We ran r²SCAN on Ta on Zn's site in MgZnO2 (Pmc21) (an ordered alloy) and found that its nearest-neighbour distance dNN of Ta (neighbour: O), charge +3 is 1.87 angstrom, its off-centre displacement of the Ta atom at charge +3 is 0.25 angstrom, its nearest-neighbour distance dNN of Ta (neighbour: O), charge +1 is 1.87 angstrom and its off-centre displacement of the Ta atom at charge +1 is 0.17 angstrom.